Computed values

ZrPdSi [No. 62], neutral Zr monovacancy, 24-atom cell / r2SCAN meta-GGA / mean outward displacement of first-shell atoms from the defect site: -0.026 Å / max. displacement of host atoms: 0.097 Å
MgMnHfSe4 [No. 74], neutral Mn monovacancy, 28-atom cell / GGA-PBEsol / mean outward displacement of first-shell atoms from the defect site: 0.102 Å / max. displacement of host atoms: 0.325 Å
Ag2In [Pnma], neutral In-on-Ag antisite (site 1 of 2), 24-atom cell / r2SCAN meta-GGA / mean outward displacement of first-shell atoms from the defect site: 0.044 Å / max. displacement of host atoms: 0.109 Å
Mo2Zn9Al3 [No. 164], neutral Zn-on-Mo antisite, 42-atom cell / r2SCAN meta-GGA / mean outward displacement of first-shell atoms from the defect site: 0.001 Å / max. displacement of host atoms: 0.082 Å
Li2PdSb [No. 216], neutral Li monovacancy (next to 4 Li and 4 Sb), 32-atom cell / r2SCAN meta-GGA / mean outward displacement of first-shell atoms from the defect site: -0.136 Å / max. displacement of host atoms: 0.215 Å
LiInP2O7 [No. 4], neutral O monovacancy (site 2 of 7), 44-atom cell / HSE06 hybrid DFT / mean outward displacement of first-shell atoms from the defect site: -0.339 Å / max. displacement of host atoms: 1.036 Å
ordered In0.25Ga0.5Al0.25As [No. 82], neutral Al-on-In antisite, 32-atom cell / r2SCAN meta-GGA / mean outward displacement of first-shell atoms from the defect site: -0.128 Å / max. displacement of host atoms: 0.130 Å
Ta11Ru [C2/m], neutral Ta vacancy (site 4 of 5), 24-atom cell / r2SCAN meta-GGA / mean outward displacement of first-shell atoms from the defect site: -0.106 Å / max. displacement of host atoms: 0.116 Å
Mg3RhPt2 [No. 164], neutral Pt-on-Mg antisite (next to 7 Pt and 1 Rh), 48-atom cell / r2SCAN meta-GGA / mean outward displacement of first-shell atoms from the defect site: 0.021 Å / max. displacement of host atoms: 0.036 Å
Ca2TiVO6 [C2/m], neutral Ti vacancy, 40-atom cell / r2SCAN meta-GGA / mean outward displacement of first-shell atoms from the defect site: 0.181 Å / max. displacement of host atoms: 0.371 Å
Sc3Ni4P4 [No. 12], neutral Ni-on-Sc antisite (6-fold site), 33-atom cell / r2SCAN meta-GGA / mean outward displacement of first-shell atoms from the defect site: -0.029 Å / max. displacement of host atoms: 0.073 Å
ordered GaAs0.375Sb0.625 [No. 6], neutral Ga monovacancy (site 5 of 8), 32-atom cell / r2SCAN meta-GGA / mean outward displacement of first-shell atoms from the defect site: -0.273 Å / max. displacement of host atoms: 0.317 Å
Ni4Zn3Ga [No. 51], neutral Ga monovacancy, 32-atom cell / r2SCAN meta-GGA / mean outward displacement of first-shell atoms from the defect site: -0.022 Å / max. displacement of host atoms: 0.081 Å
Sn3PtS6Te2 [No. 8], neutral Te monovacancy (next to 1 Pt and 2 Sn), 24-atom cell / HSE06 hybrid DFT / mean outward displacement of first-shell atoms from the defect site: 0.040 Å / max. displacement of host atoms: 0.729 Å
Ti2Pd2Au2InAl [P-4m2], neutral Al-on-Pd antisite, 32-atom cell / r2SCAN meta-GGA / mean outward displacement of first-shell atoms from the defect site: -0.001 Å / max. displacement of host atoms: 0.142 Å
Pt4Pd3Ni [C2/m], neutral Pd-on-Pt antisite (next to 1 Ni, 7 Pd and 4 Pt), 32-atom cell / r2SCAN meta-GGA / mean outward displacement of first-shell atoms from the defect site: 0.003 Å / max. displacement of host atoms: 0.057 Å